formula	case	method	remark	result
rearranged form of amorphous InGaZnO4 with OH, then modified (OH replaced by Br: 5.2 per nm²)	recoil ejection of GaBr from the surface, kick along the outward normal to the group GaBr as a whole with ligands that it shared with its neighbours, which has 4 Ga-O and 1 Br-In bonds to the surface and whose Ga lies 2.33 Å below the highest atom, 1.16 nm² cell at 0 K, one trajectory after a recoil of 16.91 eV, the departing fragment being the kicked atoms with any ligands that hung on them, less any that have broken away	r2SCAN molecular dynamics	a learned potential made the glass	Δz_frag at t = 98.8 fs 3.52 Å; Δz_frag at t = 119.8 fs 4.02 Å; Δz_frag at t = 143.8 fs 4.52 Å; Δz_frag at t = 170.14 fs 5.01 Å; Δz_frag at t = 206.33 fs 5.51 Å; Δz_frag at t = 258.88 fs 6.01 Å
rearranged form of bare monoclinic HfO2(001), then modified (O replaced by S: 2.8 per nm²)	recoil ejection of Hf from the surface, kick along the outward normal to the Hf atom, which has 4 Hf-O and 2 Hf-S bonds to the surface and lies 1.16 Å below the highest atom, 1.06 nm² cell at 0 K, one trajectory after a recoil of 16.98 eV, the departing fragment being the kicked atoms with any ligands that hung on them, less any that have broken away	r2SCAN molecular dynamics	-	Δz_frag at t = 13.77 fs 0.58 Å; Δz_frag at t = 25.47 fs 1.02 Å; Δz_frag at t = 40.96 fs 1.56 Å; Δz_frag at t = 58 fs 2.09 Å; Δz_frag at t = 72.98 fs 2.52 Å; Δz_frag at t = 93.98 fs 3.05 Å